Calculations on Rb2LiVCl6 (space group C2/m) with DFT-HSE06 yield a calculated band gap of 2.85 eV. With DFT-r2SCAN, we obtain for Mg8Rh2In (space group C2/m) an electrons per atom (filled shells, Rh 4d) of 9.1, a band centre from the Fermi level (filled shells, Rh 4d) of -2.09 eV, an electrons per atom (filled shells, In 5s) of 1.7, a band centre from the Fermi level (filled shells, In 5s) of -5.55 eV, an electrons per atom (filled shells, In 5p) of 3.7 and a band centre from the Fermi level (filled shells, In 5p) of -2.18 eV.